Computed values

aqueous [Co(CH2N5)(H2O)5]²⁺ (octahedral, quintet, ligand bound by 1 ring N; ligand, in any protonation state: 5-aminotetrazolate) was studied in ωB97M-V/SMD//B3LYP-D4 with no outer waters (remark: a ligand is largely a radical, so the oxidation state is only formal), where its HOMO energy equals -9.829 eV, its E(LUMO) (may correspond to a diffuse state) equals -2.794 eV, its continuum solvation energy equals -954.1 kJ mol⁻¹ and its μ about the COM equals 20.70 D.
Within r²SCAN molecular dynamics, the recoil ejection of Br from the surface of initially bare monoclinic HfO2(-111), then modified (O replaced by 2 Br: 3.1 per nm²) (single trajectory, topmost Br bonded to 1 surface Hf atom and given 4.961 eV of kinetic energy along the outward normal, 1.31 nm² supercell, T = 0 K) (remark: the fragment may still share charge with the slab where its flight was stopped) is found to have a peak pull-back force F_max(Br) of 1.81 eV/Å, an outward normal displacement of Br at peak force of 0.54 Å, an emission angle with respect to the normal at the moment the bromine escapes the surface of 3 deg, an E_kin,∥(Br) on clearing the surface of 0.00 eV, a kinetic energy Ek of the slab as the bromine atom comes free of the surface of 0.19 eV and a largest slab-atom displacement at the moment the ejected Br comes clear of 0.16 Å.
Within unimolecular rate theory on PBE0-D3(BJ), gaseous N2 (at 10 Pa with 100 Pa N2 as the bath gas) (remark: the same calculation in ωB97M-V missed its lab check on main-group rates) is found to have an upper bound on the total one-step unimolecular decomposition rate constant, as log10(k/s⁻¹), at 100 °C of -123.3, an upper bound on the total one-step unimolecular decomposition rate constant, as log10(k/s⁻¹), at 200 °C of -95.8, an upper bound on the total one-step unimolecular decomposition rate constant, as log10(k/s⁻¹), at 300 °C of -78.0 and an upper bound on the total one-step unimolecular decomposition rate constant, as log10(k/s⁻¹), at 400 °C of -65.5.
Within ωB97M-V//ωB97X-D3(BJ), gaseous CrCl3 (name: chromium trichloride) is found to have a ground state multiplicity M of 4.
the intermediate in the aqueous oxidation of the In-N bond of In(OH)2(H2O)-NH2 (a cluster model of InN) by H2O2 (3 further explicit waters, etchant at 1 mol/L, multistep oxidation; at this point: with the bond whole and a new group other than water on the metal) was studied in B3LYP-D4/C-PCM, where its length of the In–N bond to the leaving group equals 2.278 Å.
Within r2SCAN meta-GGA, a Ga atom (bonded to 5 O; 3.86 Å from the defect) at interstitial H (charge +1; as a hydroxyl; nearest metals Ga at 2.5 Å, Ga at 2.5 Å, In at 2.7 Å, In at 2.7 Å and In at 3.0 Å) in amorphous InGaZnO4 (cooled at 3 K/ps) (remark: such values missed their lab check; a learned potential made the glass) is found to have a ⁷¹Ga quadrupole coupling C_Q (eQV_zz/h) of -19.9 MHz and a η (EFG) of 0.52.
Within r²SCAN ΔSCF, an O atom (neighbours Ga at 1.92 Å (which has 4 O), Ga at 1.93 Å (4 O), In at 2.14 Å (5 O); 2.51 Å from the defect) at an O vacancy (charge +2; the missing O was bonded to 1 In and 3 Ga; nearest metals Ga at 2.2 Å, In at 2.3 Å, Ga at 2.5 Å, Ga at 2.6 Å and Ga at 3.0 Å) in amorphous mixed oxide of indium, gallium and zinc in the atomic proportions 1:3:2 (remark: not checked against measurements; a learned potential made the glass; without the cell's charged background, about 0.2 eV higher per unit of positive charge) is found to have a XPS chemical shift ΔEb of the O 1s level relative to its mean in the defect-free film of 0.65 eV.
The reaction SiH3CH3(g) → SiH2CH3* + H* (dissociative adsorption; SiH2CH3 goes to the P atom and H to the Si atom) at the two atoms of one dimer (bare Si and bare P) on clean Si(001)-2×1 (2.36 nm² cell) was studied in r²SCAN+rVV10, where its Si–P distance for the bond formed in the reaction, in the product equals 2.28 Å and its H–Si distance for the bond formed in the reaction, in the product equals 1.49 Å.